DFT results

With PBEsol, we obtain for GaHgRe2 in P4/mmm a ΔH_f of 0.65 eV per atom.
Calculations on HfO6RuSr2 in C2/m with RPBE (remark: doubtful: it includes the strain energy of another functional's geometry) yield a ΔH_f of -2.33 eV per atom.
With PBEsol, we obtain for YIn3N4 in Cmmm (remark: doubtful: it includes the strain energy of another functional's geometry) a ΔH_f of -0.36 eV per atom.
Calculations on WVO4 in P-6m2 with PBE+D3(BJ) yield a ΔH_f of -1.98 eV per atom.
Calculations on Fe3Mn3N2Sn2 in P-4m2 with PET-OMat-S (machine-learned potential) yield a ΔH_f of -0.14 eV per atom.
As measured, ScCl3 (R-3) has a formation enthalpy of -225.44 kcal/mol, or -2.444 eV/atom (298 K, solution calorimetry). With rSCAN, we obtain for scandium chloride in P6_3/m (remark: doubtful: it includes the strain energy of another functional's geometry) a ΔH_f of -2.33 eV per atom.
With PBEsol, we obtain for Ca4Se3Te in Cm a ΔH_f of -1.62 eV per atom.
With PBE+D3(BJ), we obtain for Nb2S2SeTe in P3m1 a ΔH_f of -0.90 eV per atom.
Calculations on PbSiAs2 in P3m1 with PBEsol+D3(BJ)+SOC (remark: doubtful: it includes the strain energy of another functional's geometry) yield a ΔH_f of 0.20 eV per atom.
Calculations on ordered Nb0.5Ta0.5Si in P4/mmm with PET-MAD-S 1.6 (machine-learned potential) yield a ΔH_f of -0.16 eV per atom.
With PBEsol, we obtain for MnNiO4Zn in Imma (remark: doubtful: it includes the strain energy of another functional's geometry) a ΔH_f of -1.50 eV per atom.
Calculations on C5Ta3W2 in C2/m with r2SCAN yield a ΔH_f of -0.34 eV per atom.
Calculations on Co2PdNiGe4 in Pm with PBEsol yield a ΔH_f of -0.37 eV per atom.
Calculations on SSeSn in Cm with PBE (remark: doubtful: it includes the strain energy of another functional's geometry) yield a ΔH_f of -0.35 eV per atom.
Calculations on Al3AsPSb in Cm with PET-OMat-S (machine-learned potential) yield a ΔH_f of -0.36 eV per atom.
With r2SCAN+D3(BJ), we obtain for WMo3Se3Te5 in Pm a ΔH_f of -0.35 eV per atom.